DFT results

crystal; space group; system; functional; remark; result
HInS; P-6m2; -; SG4; -; "electronic density of states near the Fermi level (within about 0.2 eV) 0.294 states/eV per atom; average Fermi velocity 5.527 10⁵ m/s"
Mo₄NbZr; P-3m1; constrained to the WNbMo₄ lattice; rev-vdW-DF2; -; electronic density of states near the Fermi level (within about 0.2 eV) 0.610 states/eV per atom
Ga₂Na₅; R-3m; constrained to the Na₅Sn₂ lattice; BEEF-vdW; -; electronic density of states near the Fermi level (within about 0.2 eV) 0.548 states/eV per atom
InNbTi; I4mm; constrained to the HfNbIn lattice; HSE03; -; "electronic density of states near the Fermi level (within about 0.2 eV) 1.013 states/eV per atom; average Fermi velocity 2.790 10⁵ m/s"
CuLa2N2; I4/mmm; -; WC; -; electronic density of states near the Fermi level (within about 0.2 eV) 0.351 states/eV per atom
Ag₅Co; Cmmm; -; r2SCAN+rVV10; not the ground state; "electronic density of states near the Fermi level (within about 0.2 eV) 0.285 states/eV per atom; spin polarisation of the electronic states near the Fermi level -10.18 %; maximum spin magnetic moment on a single atom 2.012 μB"
CrMoV₂; Fm-3m; +1.5% [110] uniaxial strain; HSE06; -; "electronic density of states near the Fermi level (within about 0.2 eV) 0.642 states/eV per atom; average Fermi velocity 6.342 10⁵ m/s"
CaMgIn; P4/nmm; -; r²SCAN; -; electronic density of states near the Fermi level (within about 0.2 eV) 0.413 states/eV per atom